Computed values

BiTiO3Br (space group C2/m) by HSE06 hybrid DFT -> heat of formation -2.13 eV per atom
BiIn3S6 (space group P2_1/m, No. 11) by r²SCAN+rVV10 -> heat of formation -0.67 eV per atom
MgCd3O4 (space group Pm-3m, No. 221) by HSE06 hybrid DFT -> heat of formation -1.38 eV per atom
Sr2Au3Cd5 (space group Ibam, No. 72) by r2SCAN meta-GGA -> heat of formation -0.46 eV per atom
MnCo5Ga2 (space group I4/mmm, No. 139) by r2SCAN meta-GGA -> heat of formation -0.14 eV per atom
Hg27NS26 (space group F-43m, No. 216) by HSEsol -> heat of formation -0.19 eV per atom
Bi3AsS6 (space group P-1, No. 2), without spin polarization by r²SCAN+rVV10 -> heat of formation -0.34 eV per atom
Ba5Bi2O2 (space group C2/m) by r²SCAN+rVV10 -> heat of formation -1.89 eV per atom
GdGaGe (space group P3m1, No. 156) by r2SCAN meta-GGA -> heat of formation -0.73 eV per atom
HfMoAl6 (space group P4/mmm, No. 123) by r2SCAN meta-GGA -> heat of formation -0.38 eV per atom
HfNbC2 (space group P4/mmm, No. 123) by r2SCAN meta-GGA -> heat of formation -0.86 eV per atom
SrAg3Sb2 (space group C2/m, No. 12) by r2SCAN meta-GGA -> heat of formation -0.41 eV per atom
TiV2C (space group Cmcm) by r2SCAN meta-GGA -> heat of formation -0.44 eV per atom
Ba24Pt3Ti20SiO72 (space group P3m1, No. 156) by r2SCAN meta-GGA -> heat of formation -3.18 eV per atom
pyrochlore Ho2V2O7 by r²SCAN+rVV10 -> heat of formation -3.34 eV per atom
Ca3Co(CN)3 (space group P6_3/m, No. 176) by r2SCAN meta-GGA -> heat of formation -0.73 eV per atom
Pb3TeSe2 (space group P-3m1) by r²SCAN+rVV10 -> heat of formation -0.60 eV per atom
Ni13In9 (space group C2/m, No. 12) by DFT (PBEsol) -> heat of formation -0.15 eV per atom
BiAl2S4 (space group P4/nnc, No. 126) by r²SCAN+rVV10 -> heat of formation -1.03 eV per atom
BaSb2S4 (space group P2_1/c, No. 14) by r²SCAN+rVV10 -> heat of formation -1.01 eV per atom
SmMg2Pt (space group Cmcm) by r2SCAN meta-GGA -> heat of formation -0.75 eV per atom
rock-salt ZrS (space group Fm-3m) by r2SCAN meta-GGA -> heat of formation -1.56 eV per atom
WAlSi (space group P3_212, No. 153) by r2SCAN meta-GGA -> heat of formation -0.25 eV per atom
SrOs2B2 (space group I4/mmm, No. 139) by r2SCAN meta-GGA -> heat of formation -0.31 eV per atom